DFT results

| crystal | space group | system | method | remark | result |
|---|---|---|---|---|---|
| 4H-silicon carbide | P63mc | B(C)–F(C) center, 4H polytype, charge 0, on the C site with 4 Si at 1.89 Å, atom: Si with 2 C at 1.88 Å and 1 B at 1.97 Å, 2.0 Å from the defect | PBEsol ΔSCF on r2SCAN geometries | such values missed their lab check; the frozen core may make Si's shifts 10 to 20% too large | core-level Si 2p binding-energy shift (relative to the same site in the perfect crystal) -0.98 eV; core-level Si 2p binding-energy shift (relative to the mean over Si's sites in the perfect crystal) -0.95 eV |
| Al interstitial in a-La2O3 | - | charge +3, mean over cells | DFT (r2SCAN) | a learned potential made the glass | Bader charge of Al (at the start of migration) 2.55 e; net spin moment (at the start of migration) 0 μB; distance from Al to its nearest atom (at the start of migration) 1.77 Å; strain energy of the glass (at the start of migration) 4.55 eV |
| pristine NiO(100) surface | - | etch step *OH + *OH → *O + H2O(g) (H2O forming from OH and a neighbouring OH; once the site has reacted with 2 HCl), 1.38 nm² cell | HSE06-D3(BJ)//r2SCAN+rVV10 | not checked against measurements; no Hubbard U; the initial surface may have a lower form | reaction energy (to the separated products) 1.20 eV; reaction energy (to the adsorbed products, before desorption) 1.30 eV |
| RhCl3* + Al* → RhCl2* + AlCl* on Rh(111) | - | - | optB88-vdW//rev-vdW-DF2 | this method puts whole depositions too far uphill | reaction energy (each species adsorbed separately) -0.85 eV |
| α-Al2O3(0001) (initially bare) after replacement of 10.2 O/nm² with 2 F per O | - | reaction O(surface) + F2(g) → 2 F(surface) + 1/2 O2(g), 1.37 nm² cell | rev-vdW-DF2//r2SCAN+rVV10 | not checked against measurements; a rebuilt layer, which a real surface needn't reach | mean reaction energy (from zero up to this coverage) -4.91 eV |
| cadmium telluride | - | Fe(Cd) center | DD-RSH-CAM | this method missed its lab check | only stable charge 0.00 e |
| pristine MgO(100) | - | O atom (bonded to C, and to Mg of the surface) of intact adsorbed HCOOH, coverage 0.71 per nm² | r2SCAN ΔSCF on r2SCAN+rVV10 geometries | not checked against measurements; at best metastable, as a reacted form is lower | core-level O 1s binding-energy shift (relative to O bonded to C in gaseous HCOOH) -3.80 eV; initial-state part of the O 1s shift (relative to O bonded to C in gaseous HCOOH) -2.26 eV; final-state (screening) part of the O 1s shift (relative to O bonded to C in gaseous HCOOH) -1.54 eV |
| BH3* → BH2* + H* on Ru(0001) precovered with 11.8 F/nm² | - | 1.02 nm² cell | rev-vdW-DF2 | this method missed its lab check on clean surfaces' barriers; the barrier may be too high, as the path starts above the reactants' lowest state; any barrier to entering the layer is left out | energy of the transition state relative to the gas-phase reactant -0.26 eV |